We ran Boltzmann equation in r2SCAN on CuHgInTe₃ [Cm] (remark: without scattering by electrons) and found that its lattice thermal conductivity anisotropy ratio κ_max/κ_min at 300 K (BTE, r2SCAN) is 1.37, its lattice contribution to the thermal conductivity along the least conducting axis at 300 K, calculated by solving the BTE with the r²SCAN functional is 1.42 W/(m·K) and its r²SCAN-calculated mean κph at 300 K is 1.69 W/(m·K). When orthorhombic BeSiN2 [Pna21] is calculated with r2SCAN with the gap of HSE06, with independent particles, the maximum refractive index over all polarization directions at a wavelength of 1310 nm is 2.05. We ran DFT-r2SCAN on Ca₃GdTe₄(001) [Pmmm] and found that its surface formation energy is 0.54 J m-2. We ran DFT-r2SCAN on AlKTe₂ [I4/mcm] and found that its density is 4.07 g/cm³, its decomposition energy (negative if stable) is -68 meV atom⁻¹ and its E_coh is 3.21 eV per atom.